twin boundary in MoP (WC-type, twin plane (11-21)) by r2SCAN + Landauer transport (remark: this method missed its lab check on pure metals' clean boundaries) -> resistance–area product (RA) 1.11 fΩ m², average electron reflection coefficient 41.8 %, conductance per area from the Landauer formula 0.3759 ×10¹⁵ S/m²
diamond cubic Si (Fd-3m), Os_Si defect, charge 0, atom: Si with 1 Os at 2.32 Å and 3 Si at 2.37 Å, 2.3 Å from the defect by PBEsol ΔSCF on r2SCAN geometries (remark: such values missed their lab check; one k-point can split like atoms by about 0.3 eV; the frozen core may make Si's shifts 10 to 20% too large) -> change in silicon 2p binding energy from its perfect-crystal value -0.19 eV
CoSi (P213), Sb on Co's site by RPBE + defect scattering theory (remark: not checked against measurements; only the initial slope, as a whole at.% may add far less; may not be converged with the cell's size) -> specific residual resistivity (dilute limit) 3220 μΩ cm per at.%
cyclo[C(CH2CH3)(O)CHCCHCHCH] adsorbed on Ru(0001) by rev-vdW-DF2 (remark: this method missed its lab check) -> reaction energy to form it from the gases CH4, H2O and H2 6.55 eV
Sr-site-substituted SrTiO3 in the perovskite structure (3 Ba per 4 f.u.), minimum-energy configuration among those sampled, fully optimized, Pm symmetry, a ≤ b ≤ c in pseudocubic notation, monodomain, clamped-cell response at 0 K by DFT (PBEsol) (remark: the same calculation in r2SCAN+rVV10 missed its lab check; a lower form of the perovskite cell exists; seems to include a switch that may be irreversible; the cell is polar, so this may be a frozen ferroelectric's response; omits the quantum motion that keeps real SrTiO3 non-polar) -> a-axis large-signal dielectric constant κ for a ±1 MV/cm field swing 270, ΔPa at E = 1 MV/cm (stiffer polarity) 5.81 μC/cm2, a-axis stored energy density U at 1 MV/cm for the stiffer polarity 2.65 J/cm³, field-induced polarization along a at 1 MV/cm (softer sense) 41.85 μC/cm2, energy stored per unit volume at 1 MV/cm along a, in the more easily polarised sense 3.84 J/cm³
HfO2 (polar orthorhombic, No. 29) doped with Sc and Nb on 6.25% and 6.25% of the cation sites respectively, stress-free, Hf28Sc2Nb2O64 SQS supercell, one configuration by r2SCAN+rVV10 -> Sc effective coordination number 6.6, average first-shell bond length of Sc 2.153 Å, Hf effective coordination number 6.8, average first-shell bond length of Hf 2.129 Å, Nb effective coordination number 6.6, average first-shell bond length of Nb 2.044 Å
CaF2 (Fm-3m), Na on Ca's site, in its lowest form at each charge by DD-r2SCAN (remark: not checked against measurements) -> ΔV_rel (q = +1, EF = EV) 4.8 Å3, relaxation volume ΔV_rel of the +1 charge state, Fermi energy at the conduction band edge 16.2 Å3
a-InGaZnO (In:Ga:Zn = 10:1:1), O atom (neighbours In at 2.10 Å (which has 5 O), In at 2.18 Å (5 O), In at 2.18 Å (5 O), In at 2.52 Å (6 O)), sample 3, generated by quenching, no defect introduced, smeared by 1 eV, energy axis anchored to the peak position measured for ZnO by r2SCAN with half a core hole (remark: not checked against measurements; a learned potential made the glass) -> O K-edge XAS peak cross-section (1st of 3 peaks) 1.21 Mb, O K-edge XANES peak height (absolute cross section, 2nd of 3 peaks) 0.95 Mb, O K-edge absorption cross section at the 3rd of 3 peaks 0.98 Mb
CH3O adlayer on the Si/Ti-terminated C54-TiSi2(131) surface (a < b < c), surface cell area 1.11 nm² by rev-vdW-DF2 (remark: the surface itself rearranges) -> work function for an areal density of 8.1 adsorbates per nm² 3.03 eV, average Bader charge per adsorbate at a coverage of 8.1 nm⁻² -0.70 e
single interstitial Ga atom in a-Si4O5N2, defect charge +2, energetically preferred site of each cell, arithmetic mean over cells by r2SCAN meta-GGA (remark: a learned potential made the glass; charge or spin leaves the guest in some cells) -> Ga Bader charge 1.47 e, net magnetic moment (spin) 1 μ_B
cadmium-doped InP (F-43m) with a dopant concentration of 6.1×10²⁰ atoms/cm³ (3.12% of the indium replaced), neutral dopant in a periodic supercell, lattice parameters fixed at undoped r2SCAN+rVV10 values, -43m site symmetry by r2SCAN meta-GGA (remark: not checked against measurements) -> average distance from Cd to its nearest neighbors 2.546 Å, off-site displacement of the cadmium atom 0.00 Å, avg. NN bond length of the replaced host atom (undoped) 2.549 Å
TiAl3 (I4/mmm), La impurity, chemical potentials bounded by the elemental phases or spontaneous vacancy formation, competing compounds not considered by PBEsol on r2SCAN geometries (remark: the same calculation in r2SCAN missed its lab check) -> equilibrium activation energy Q for diffusion via Al vacancies in the Ti-rich limit, measured from its lowest-energy site 2.70 eV, Al-rich equilibrium activation enthalpy of diffusion via V_Al, with its most stable site as the zero of energy 4.59 eV
aqueous cleavage of the Si-C bond of Si(OH)3-CH2OH (a cluster model of a low-k film, as made or after a plasma) by HF2⁻, 3 additional explicit water molecules, 1 M etchant, associative mechanism by PBE0-D3(BJ)/SMD//B3LYP-D4 (remark: this method missed its lab check; the change with temperature is unreliable; B3LYP-D4 and ωB97M-V disagree, so the saddle may be misplaced) -> log10 of the per-bond transition state theory rate in s⁻¹ at 80 °C in 1 M etchant -9.2
InGaZnO4 (P2/m), Va_In-W_In associate, Ga and Zn ordered in rows, charge +2, spin 1, on the In site with 6 O at a mean 2.19 Å and the In site with 6 O at a mean 2.19 Å, about C2 symmetry, nucleus: In with 6 O at 2.13 to 2.21 Å, 2.19 Å from the atom with the most spin by DD-PBE0 on HSE06 geometries -> NQCC of ¹¹⁵In 152 MHz, Voronoi atomic spin population ρ -0.009 electrons
reaction SiF* → F* + Si* on Si/Ti-terminated Ti5Si3(0001) by rev-vdW-DF2 (remark: not checked against measurements; the program warned about an electronic state) -> surface reaction energy ΔE, each adsorbate in its own cell -1.25 eV
an O vacancy with added Cl near the interface of amorphous HfO2 on amorphous In2O3, 2.0 Å into the amorphous HfO2 from interface 1 by r2SCAN meta-GGA (remark: one site in one model; a lower structure may be missing; includes a wider rearrangement of the stack; not checked against measurements) -> binding energy of Cl relative to a free Cl atom (positive if bound), Fermi level at the VBM of amorphous In2O3 1.83 eV, binding energy of Cl relative to a free Cl atom (positive if bound), Fermi level at midgap of amorphous In2O3 1.27 eV